DFT results

formula, symmetry, case, theory, remark, highest Γ-point phonon frequency [cm-1]
Sc2GaN3, "Immm, No. 71", -, PBEsol, without LO-TO splitting, 595
NaFeTiS4, "Cm, No. 8", at 2.5 GPa, PBEsol, without LO-TO splitting, 453